Crystal & Symmetry & System & Method & Remark & Result \\
\hline
Li2MgTl & Fm-3m & r2SCAN structure & DFT-r2SCAN & - & product ρλ of resistivity and mean free path (constant mean free path) 11.5 ×10⁻¹⁶ Ω m² \\
KNb$_{4}$O$_{5}$F & P4/mmm & structure optimized with r2SCAN & DFT-r2SCAN & - & product ρλ of resistivity and mean free path (constant mean free path, along a) 24.6 ×10⁻¹⁶ Ω m²; product ρλ of resistivity and mean free path (constant mean free path, along c) 188 ×10⁻¹⁶ Ω m²; product ρλ of resistivity and mean free path (constant mean free path, from the conductivity's mean over directions) 34.6 ×10⁻¹⁶ Ω m² \\
CaPdCd & Pnma & DFT-r2SCAN optimised structure, b$_{0}$ < a$_{0}$ < c$_{0}$ & DFT-PBEsol & - & product ρλ of resistivity and mean free path (constant mean free path, along a) 16.9 ×10⁻¹⁶ Ω m²; product ρλ of resistivity and mean free path (constant mean free path, along b) 14.3 ×10⁻¹⁶ Ω m²; product ρλ of resistivity and mean free path (constant mean free path, along c) 15.8 ×10⁻¹⁶ Ω m²; product ρλ of resistivity and mean free path (constant mean free path, from the conductivity's mean over directions) 15.6 ×10⁻¹⁶ Ω m² \\
orthorhombic Mo$_{2}$C & - & after r2SCAN structural relaxation, unit cell with a < c < b & DFT-HSE06 & - & product ρλ of resistivity and mean free path (constant mean free path, along a) 9.74 ×10⁻¹⁶ Ω m²; product ρλ of resistivity and mean free path (constant mean free path, along b) 14.0 ×10⁻¹⁶ Ω m²; product ρλ of resistivity and mean free path (constant mean free path, along c) 9.62 ×10⁻¹⁶ Ω m²; product ρλ of resistivity and mean free path (constant mean free path, from the conductivity's mean over directions) 10.8 ×10⁻¹⁶ Ω m² \\
SrAg$_{2}$Ge$_{2}$ & I4/mmm & - & DFT-PBEsol & not checked against measurements & product ρλ of resistivity and mean free path (constant mean free path, along a) 18.0 ×10⁻¹⁶ Ω m²; product ρλ of resistivity and mean free path (constant mean free path, along c) 10.8 ×10⁻¹⁶ Ω m²; product ρλ of resistivity and mean free path (constant mean free path, averaged over directions) 14.8 ×10⁻¹⁶ Ω m² \\
Ru2NbAl & Fm-3m & r2SCAN structure & LAK & its Fermi surface is small, so slight doping could change this greatly; it has a gap, or nearly one, in some functional, so may be no metal & product ρλ of resistivity and mean free path (constant mean free path) 457 ×10⁻¹⁶ Ω m² \\
TaB & Cmcm & - & DFT-HSE06 & not checked against measurements & product ρλ of resistivity and mean free path (constant mean free path, along a) 19.4 ×10⁻¹⁶ Ω m²; product ρλ of resistivity and mean free path (constant mean free path, along b) 13.2 ×10⁻¹⁶ Ω m²; product ρλ of resistivity and mean free path (constant mean free path, along c) 13.0 ×10⁻¹⁶ Ω m²; product ρλ of resistivity and mean free path (constant mean free path, averaged over directions) 14.7 ×10⁻¹⁶ Ω m² \\
KAg2 & P63/mmc & r2SCAN structure & DFT-PBEsol & - & product ρλ of resistivity and mean free path (constant mean free path, along a) 19.5 ×10⁻¹⁶ Ω m²; product ρλ of resistivity and mean free path (constant mean free path, along c) 21.9 ×10⁻¹⁶ Ω m²; product ρλ of resistivity and mean free path (constant mean free path, from the conductivity's mean over directions) 20.3 ×10⁻¹⁶ Ω m² \\
LaCu$_{2}$Sn$_{2}$ & P4/nmm & structure optimized with r2SCAN & DFT-HSE06 & - & product ρλ of resistivity and mean free path (constant mean free path, along a) 15.5 ×10⁻¹⁶ Ω m²; product ρλ of resistivity and mean free path (constant mean free path, along c) 28.0 ×10⁻¹⁶ Ω m²; product ρλ of resistivity and mean free path (constant mean free path, from the conductivity's mean over directions) 18.2 ×10⁻¹⁶ Ω m² \\
Zr$_{2}$PdH$_{2}$ & I4/mmm & structure optimized with r2SCAN & LAK & - & product ρλ of resistivity and mean free path (constant mean free path, along a) 9.07 ×10⁻¹⁶ Ω m²; product ρλ of resistivity and mean free path (constant mean free path, along c) 9.50 ×10⁻¹⁶ Ω m²; product ρλ of resistivity and mean free path (constant mean free path, from the conductivity's mean over directions) 9.21 ×10⁻¹⁶ Ω m² \\
YNiAl4 & Cmcm & r2SCAN structure, axes a < c < b & DFT-r2SCAN & - & product ρλ of resistivity and mean free path (constant mean free path, along a) 12.3 ×10⁻¹⁶ Ω m²; product ρλ of resistivity and mean free path (constant mean free path, along b) 33.6 ×10⁻¹⁶ Ω m²; product ρλ of resistivity and mean free path (constant mean free path, along c) 14.6 ×10⁻¹⁶ Ω m²; product ρλ of resistivity and mean free path (constant mean free path, from the conductivity's mean over directions) 16.7 ×10⁻¹⁶ Ω m² \\
C49 ZrSi$_{2}$ & - & - & DFT-PBEsol & not checked against measurements & product ρλ of resistivity and mean free path (constant mean free path, along a) 22.8 ×10⁻¹⁶ Ω m²; product ρλ of resistivity and mean free path (constant mean free path, along b) 40.5 ×10⁻¹⁶ Ω m²; product ρλ of resistivity and mean free path (constant mean free path, along c) 18.7 ×10⁻¹⁶ Ω m²; product ρλ of resistivity and mean free path (constant mean free path, averaged over directions) 24.6 ×10⁻¹⁶ Ω m² \\
SrAu2In2 & Pnma & r2SCAN structure, axes b < a < c & DFT-HSE06 & - & product ρλ of resistivity and mean free path (constant mean free path, along a) 23.7 ×10⁻¹⁶ Ω m²; product ρλ of resistivity and mean free path (constant mean free path, along b) 14.6 ×10⁻¹⁶ Ω m²; product ρλ of resistivity and mean free path (constant mean free path, along c) 28.3 ×10⁻¹⁶ Ω m²; product ρλ of resistivity and mean free path (constant mean free path, from the conductivity's mean over directions) 20.6 ×10⁻¹⁶ Ω m² \\
LuCd$_{3}$ & Cmcm & relaxed using the r2SCAN functional, c the shortest axis and b the longest & r²SCAN + spin-orbit coupling & - & product ρλ of resistivity and mean free path (constant mean free path, along a) 22.1 ×10⁻¹⁶ Ω m²; product ρλ of resistivity and mean free path (constant mean free path, along b) 16.9 ×10⁻¹⁶ Ω m²; product ρλ of resistivity and mean free path (constant mean free path, along c) 11.3 ×10⁻¹⁶ Ω m²; product ρλ of resistivity and mean free path (constant mean free path, from the conductivity's mean over directions) 15.6 ×10⁻¹⁶ Ω m² \\
ZrRhP & Pnma & DFT-r2SCAN optimised structure, b$_{0}$ < a$_{0}$ < c$_{0}$ & DFT-HSE06 & its Fermi surface is small, so slight doping could change this greatly; this method found a gap on its coarse mesh, which may be false & product ρλ of resistivity and mean free path (constant mean free path, along a) 278 ×10⁻¹⁶ Ω m²; product ρλ of resistivity and mean free path (constant mean free path, along b) 232 ×10⁻¹⁶ Ω m²; product ρλ of resistivity and mean free path (constant mean free path, along c) 248 ×10⁻¹⁶ Ω m²; product ρλ of resistivity and mean free path (constant mean free path, from the conductivity's mean over directions) 251 ×10⁻¹⁶ Ω m² \\
YNi$_{2}$B$_{2}$C & I4/mmm & structure optimized with r2SCAN & LAK & - & product ρλ of resistivity and mean free path (constant mean free path, along a) 9.44 ×10⁻¹⁶ Ω m²; product ρλ of resistivity and mean free path (constant mean free path, along c) 11.1 ×10⁻¹⁶ Ω m²; product ρλ of resistivity and mean free path (constant mean free path, from the conductivity's mean over directions) 9.92 ×10⁻¹⁶ Ω m² \\
Heusler LiAg$_{2}$In & - & - & DFT-HSE06 & not checked against measurements & product ρλ of resistivity and mean free path (constant mean free path) 9.48 ×10⁻¹⁶ Ω m² \\
SnP$_{3}$ & R$\bar{3}$m & structure optimized with r2SCAN & DFT-HSE06 & - & product ρλ of resistivity and mean free path (constant mean free path, along a) 33.7 ×10⁻¹⁶ Ω m²; product ρλ of resistivity and mean free path (constant mean free path, along c) 19.7 ×10⁻¹⁶ Ω m²; product ρλ of resistivity and mean free path (constant mean free path, from the conductivity's mean over directions) 27.2 ×10⁻¹⁶ Ω m² \\
L12 PtCu$_{3}$ & - & structure optimized with r2SCAN & LAK & - & product ρλ of resistivity and mean free path (constant mean free path) 8.79 ×10⁻¹⁶ Ω m² \\
WBe$_{12}$ & I4/mmm & structure optimized with r2SCAN & DFT-r2SCAN & - & product ρλ of resistivity and mean free path (constant mean free path, along a) 28.7 ×10⁻¹⁶ Ω m²; product ρλ of resistivity and mean free path (constant mean free path, along c) 16.8 ×10⁻¹⁶ Ω m²; product ρλ of resistivity and mean free path (constant mean free path, from the conductivity's mean over directions) 23.3 ×10⁻¹⁶ Ω m² \\
SrIrGe$_{3}$ & I4mm & structure optimized with r2SCAN & LAK & - & product ρλ of resistivity and mean free path (constant mean free path, along a) 24.3 ×10⁻¹⁶ Ω m²; product ρλ of resistivity and mean free path (constant mean free path, along c) 14.1 ×10⁻¹⁶ Ω m²; product ρλ of resistivity and mean free path (constant mean free path, from the conductivity's mean over directions) 19.6 ×10⁻¹⁶ Ω m² \\
LiCaSi$_{2}$ & Pnma & DFT-r2SCAN optimised structure, b$_{0}$ < a$_{0}$ < c$_{0}$ & DFT-HSE06 & - & product ρλ of resistivity and mean free path (constant mean free path, along a) 37.7 ×10⁻¹⁶ Ω m²; product ρλ of resistivity and mean free path (constant mean free path, along b) 16.3 ×10⁻¹⁶ Ω m²; product ρλ of resistivity and mean free path (constant mean free path, along c) 50.9 ×10⁻¹⁶ Ω m²; product ρλ of resistivity and mean free path (constant mean free path, from the conductivity's mean over directions) 27.9 ×10⁻¹⁶ Ω m² \\
LaRhIn5 & P4/mmm & r2SCAN structure & LAK & - & product ρλ of resistivity and mean free path (constant mean free path, along a) 17.4 ×10⁻¹⁶ Ω m²; product ρλ of resistivity and mean free path (constant mean free path, along c) 27.1 ×10⁻¹⁶ Ω m²; product ρλ of resistivity and mean free path (constant mean free path, from the conductivity's mean over directions) 19.8 ×10⁻¹⁶ Ω m² \\
C14 MgZn$_{2}$ & - & structure optimized with r2SCAN & LAK & - & product ρλ of resistivity and mean free path (constant mean free path, along a) 17.2 ×10⁻¹⁶ Ω m²; product ρλ of resistivity and mean free path (constant mean free path, along c) 17.9 ×10⁻¹⁶ Ω m²; product ρλ of resistivity and mean free path (constant mean free path, from the conductivity's mean over directions) 17.4 ×10⁻¹⁶ Ω m² \\
CaPtSi & P2$_{1}$/c & DFT-r2SCAN optimised structure, b$_{0}$ < a$_{0}$ < c$_{0}$ & LAK & - & product ρλ of resistivity and mean free path (constant mean free path, from the conductivity's mean over directions) 38.5 ×10⁻¹⁶ Ω m² \\
SrAl2 & Imma & r2SCAN structure, axes a < c < b & DFT-r2SCAN & - & product ρλ of resistivity and mean free path (constant mean free path, along a) 35.2 ×10⁻¹⁶ Ω m²; product ρλ of resistivity and mean free path (constant mean free path, along b) 83.2 ×10⁻¹⁶ Ω m²; product ρλ of resistivity and mean free path (constant mean free path, along c) 64.2 ×10⁻¹⁶ Ω m²; product ρλ of resistivity and mean free path (constant mean free path, from the conductivity's mean over directions) 53.5 ×10⁻¹⁶ Ω m² \\
Heusler Ni$_{2}$ZrAl & - & - & r²SCAN + spin-orbit coupling & not checked against measurements; the lattice has imaginary phonons at 295 K in one or more functionals & product ρλ of resistivity and mean free path (constant mean free path) 9.66 ×10⁻¹⁶ Ω m² \\
cubic Laves phase ZrNi$_{2}$ & - & structure optimized with r2SCAN & r²SCAN + spin-orbit coupling & the lattice has imaginary phonons at 295 K in one or more functionals & product ρλ of resistivity and mean free path (constant mean free path) 10.9 ×10⁻¹⁶ Ω m² \\
Sc$_{2}$Ir & Fd$\bar{3}$m & structure optimized with r2SCAN & DFT-r2SCAN & - & product ρλ of resistivity and mean free path (constant mean free path) 29.6 ×10⁻¹⁶ Ω m² \\
Li2Pt & P6/mmm & r2SCAN structure & DFT-HSE06 & the lattice has imaginary phonons at 295 K in one or more functionals & product ρλ of resistivity and mean free path (constant mean free path, along a) 25.6 ×10⁻¹⁶ Ω m²; product ρλ of resistivity and mean free path (constant mean free path, along c) 6.79 ×10⁻¹⁶ Ω m²; product ρλ of resistivity and mean free path (constant mean free path, from the conductivity's mean over directions) 13.3 ×10⁻¹⁶ Ω m² \\
YRh2Si2 & I4/mmm & r2SCAN structure & r²SCAN + spin-orbit coupling & - & product ρλ of resistivity and mean free path (constant mean free path, along a) 19.4 ×10⁻¹⁶ Ω m²; product ρλ of resistivity and mean free path (constant mean free path, along c) 11.3 ×10⁻¹⁶ Ω m²; product ρλ of resistivity and mean free path (constant mean free path, from the conductivity's mean over directions) 15.7 ×10⁻¹⁶ Ω m² \\
Lu$_{3}$Ir$_{3}$Ga$_{8}$ & Immm & r2SCAN-relaxed structure, a < b < c & DFT-PBEsol & - & product ρλ of resistivity and mean free path (constant mean free path, along a) 16.0 ×10⁻¹⁶ Ω m²; product ρλ of resistivity and mean free path (constant mean free path, along b) 18.5 ×10⁻¹⁶ Ω m²; product ρλ of resistivity and mean free path (constant mean free path, along c) 31.8 ×10⁻¹⁶ Ω m²; product ρλ of resistivity and mean free path (constant mean free path, from the conductivity's mean over directions) 20.3 ×10⁻¹⁶ Ω m² \\